| Compound | Symmetry | Case | Functional | Remark | Quadrupole coupling eQVzz/h of ⁷⁵As [MHz] | Net spin on the atom (in its Voronoi cell) [electrons] |
|---|---|---|---|---|---|---|
| zinc-blende GaAs | #216 | complex formed by a H interstitial defect and a vacant As site, charge +1, spin 1/2, about Cs symmetry, nucleus: As with 4 Ga at 2.44 to 2.46 Å, 2.46 Å from the atom with the most spin | DD-PBE0 on HSE06 geometries | this charge is never the stable one | 20.7 | 0.069 |